According to RPBE ΔSCF on r²SCAN+rVV10 geometries, a surface W atom (bonded to 10 W, and to O of the adsorbate; level with the adsorbate-free surface's top heavy atom; one of 2 alike) beside reacted CO2 (split into CO (on W) and O (on W)) on clean (110) surface of tungsten (coverage 0.88 per nm²) (remark: its lab check passed, but had no case like this; other products may be lower) has a W 4f7/2 core-level binding energy relative to EF (calibrated against one experimental peak) of 31.30 eV and a ΔEB(W 4f7/2) relative to the substrate line of -0.09 eV.